Computed values

* Sc at the symmetric [1-100] tilt grain boundary with (11-21) boundary plane in hcp Ru, substituting for Ru 0.7 Å from the boundary plane, one solute atom per 0.84 nm²: r²SCAN (remark: this method missed its lab check) segregation energy from a substitutional site in bulk Ru (negative if bound) -0.54 eV